DFT results

cubic CmPt2 (No. 227), +0.5% uniaxial strain along [111]; DFT (PBEsol); V/N: 19 Å³ per atom